DFT results

Within r2SCAN, an O atom (bonded to 1 In and 2 Zn; 1.72 Å from the defect) at interstitial H (charge -1; as a hydroxyl; nearest metals Zn at 2.6 Å, In at 2.8 Å, In at 2.8 Å, Zn at 2.9 Å and Zn at 3.1 Å) in low-density non-crystalline InGaZnO4 (mass density 4.75 g/cm³) (remark: such values missed their lab check; a learned potential made the glass; it may ionize in a larger cell; metals trap two of the electrons, and in HSE06 such forms are almost never as stable as charge +1) is found to have a quadrupole coupling C_Q of ¹⁷O of 3.16 MHz and a field-gradient asymmetry η of 0.11.